According to LAK on r²SCAN geometries, an In atom (bonded to 5 O; 3.60 Å from the defect) at an O vacancy holding two H (charge +2; as one H on metal and a hydroxyl; the missing O was bonded to 2 Ga and 1 Zn; nearest metals Ga at 1.9 Å, Ga at 1.9 Å, Zn at 2.6 Å, In at 3.6 Å and Ga at 3.8 Å) in a-InGaZnO4 at a low density of 5.24 g/cm³ (remark: such values missed their lab check, which had only other elements; a learned potential made the glass) has a quadrupole coupling C_Q of ¹¹⁵In of 192 MHz.